DFT results

We ran r2SCAN on FeCuO3 (0001) (space group R-3, #148) (9.1 Å film) (remark: not the ground state) and found that its mean distance to the nearest neighbour is 1.858 Å, its distance between the film's outermost nuclei is 7.521 Å and its shortest distance between two atoms is 1.823 Å.
We ran r2SCAN on Cd2HgSe2Te (11-20) (space group P3m1, #156) (6.6 Å film) and found that its mean distance to the nearest neighbour is 2.649 Å, its distance between the film's outermost nuclei is 5.153 Å and its shortest distance between two atoms is 2.594 Å.
When Ta5Fe (101) (space group P4/mmm, #123) (9.1 Å film) is calculated with r2SCAN, the mean distance to the nearest neighbour is 2.676 Å, the distance between the film's outermost nuclei is 7.875 Å and the shortest distance between two atoms is 2.512 Å.
When the (110) surface of B2 VRu (space group Pm-3m) (4.2 Å film) is calculated with r2SCAN, the mean distance to the nearest neighbour is 2.471 Å, the distance between the film's outermost nuclei is 2.130 Å and the shortest distance between two atoms is 2.471 Å.
When a film, in (010) orientation, of PbS2 (lead(IV) sulfide) (about 10 Å thick, with Mn for the outermost Pb) is calculated with PBEsol (remark: doubtful), the mean distance to the nearest neighbour is 2.304 Å and the height between the outermost atoms is 6.727 Å.
When an ultrathin sheet of Sc2PTe2 (space group R-3m, #166) (1 layer) is calculated with r2SCAN+D3(BJ), the mean distance to the nearest neighbour is 2.756 Å, the height between the outermost atoms is 6.864 Å and the lattice constant a is 3.781 Å.
When an ultrathin sheet of Ti3Se2 (space group I4/mmm, #139) (1 layer) is calculated with r2SCAN+D3(BJ), the mean distance to the nearest neighbour is 2.598 Å, the height between the outermost atoms is 5.292 Å and the lattice constant a is 3.351 Å.
When Mn5Fe2Ni3 (110) (space group Cmmm, #65) (4.6 Å film) is calculated with PBEsol (remark: doubtful), the mean distance to the nearest neighbour is 2.324 Å, the distance between the film's outermost nuclei is 4.086 Å and the shortest distance between two atoms is 2.143 Å.
We ran PBEsol on a film, in (11-20) orientation, of MgYPt4Al2 (about 9 Å thick (on the ordered crystal's own axes), with Zn for the outermost Mg) and found that its mean distance to the nearest neighbour is 2.588 Å, its height between the outermost atoms is 6.856 Å and its distance from a replaced site to the nearest atom of the rest of the film is 2.498 Å.
We ran HSE06 on B2PAs (110) (space group I-42d, #122) (9.8 Å film) and found that its mean distance to the nearest neighbour is 1.955 Å, its distance between the film's outermost nuclei is 8.635 Å and its shortest distance between two atoms is 1.899 Å.
We ran r2SCAN on the (11-20) surface of RaWF6 (space group R-3m) (3.8 Å film) and found that its mean distance to the nearest neighbour is 2.067 Å, its distance between the film's outermost nuclei is 2.754 Å and its shortest distance between two atoms is 1.944 Å.
We ran HSE06 on Ga2STe2 (100) (space group Imm2, #44) (12.3 Å film) and found that its mean distance to the nearest neighbour is 2.370 Å, its distance between the film's outermost nuclei is 11.48 Å and its shortest distance between two atoms is 2.207 Å.
We ran HSE06 on Sr2CrN3 (001) (space group P-1, #2) (12.1 Å film) and found that its mean distance to the nearest neighbour is 2.005 Å, its distance between the film's outermost nuclei is 10.87 Å and its shortest distance between two atoms is 1.644 Å.
When ordered Mg0.25Cd0.25Zn0.5Te (11-20) (space group R3m, #160) (6.6 Å film) is calculated with HSE06, the mean distance to the nearest neighbour is 2.659 Å, the distance between the film's outermost nuclei is 5.011 Å and the shortest distance between two atoms is 2.595 Å.
When the (100) surface of Ir5Pt (space group Cmmm) (7.7 Å film) is calculated with r2SCAN, the mean distance to the nearest neighbour is 2.637 Å, the distance between the film's outermost nuclei is 5.797 Å and the shortest distance between two atoms is 2.604 Å.
We ran r2SCAN on BaAu2InBi (100) (space group I-4m2, #119) (7.0 Å film) and found that its mean distance to the nearest neighbour is 2.941 Å, its distance between the film's outermost nuclei is 5.274 Å and its shortest distance between two atoms is 2.718 Å.